With transition-state theory on r2SCAN+rVV10 (no better than guessing on published processes), we obtain for the initial uptake of (benzene)(1,3-cyclohexadiene)ruthenium after the inhibitor aniline (100 Pa; a layer with a one-molecule gap in each cell wherever it stays) on clean Ru(0001) surface versus an a-SiO2 surface with 4.1 OH groups per nm² (precursor supplied at 10 Pa) (remark: this method missed its lab check on sticking probabilities; first steps on ideal surfaces, not a film's selectivity; one patch of a glass that a learned potential made; the limits are for a further step that takes 1 s or no time; the slab has a lower form; this approach missed its lab check on selectivity; uptake on Ru(0001) may be too high; uptake on SiO2 may be too low) a lower limit of log10 of the uptake-rate ratio Ru(0001)/SiO2 at 150 °C of 1.6, a lower limit of log10 of the uptake-rate ratio Ru(0001)/SiO2 at 250 °C of 2.3, a lower limit of log10 of the uptake-rate ratio Ru(0001)/SiO2 at 350 °C of 2.8, a log10(uptake rate on Ru(0001) / uptake rate on SiO2) at 150 °C, upper limit of 4.2, a log10(uptake rate on Ru(0001) / uptake rate on SiO2) at 250 °C, upper limit of 7.1 and a log10(uptake rate on Ru(0001) / uptake rate on SiO2) at 350 °C, upper limit of 9.0.